Formula & Space group & Functional & Result \\
\hline
SnRhPd$_{2}$ & P4/mmm & r2SCAN meta-GGA & mean Bader charge (Pd) -0.28 e; mean Bader charge (Rh) -0.30 e; mean Bader charge (Sn) 0.87 e \\
Ag$_{2}$CsI$_{2}$Br & P2$_{1}$/m & r2SCAN+rVV10 & mean Bader charge (Cs) 0.84 e; mean Bader charge (Ag) 0.33 e; mean Bader charge (I) -0.43 e; mean Bader charge (Br) -0.65 e \\
Mo$_{5}$W$_{2}$Nb$_{5}$ & C2/m & r2SCAN meta-GGA & mean Bader charge (Nb) 0.51 e; mean Bader charge (W) -0.60 e; mean Bader charge (Mo) -0.26 e \\
GaZn$_{3}$Ir$_{2}$Sr$_{2}$ & Cm & r2SCAN meta-GGA & mean Bader charge (Sr) 1.36 e; mean Bader charge (Ir) -1.47 e; mean Bader charge (Zn) 0.04 e; mean Bader charge (Ga) 0.11 e \\